{"formula": "Mo(110) slab with a p(2×1) array of O adatoms in threefold-coordinated hollows (½ monolayer)", "case": "N atom (bonded to 2 C and Sn; one of 2 alike) of intact adsorbed Sn(NMe2)4, areal coverage of 0.89 per square nanometer", "xc": "RPBE ΔSCF on r²SCAN+rVV10 geometries", "remark": "its lab check passed, but had no case like this; the hole is probably overscreened in this small cell", "binding energy Eb of the nitrogen 1s level with respect to the Fermi energy after calibration to one experimental line [eV]": 397.91}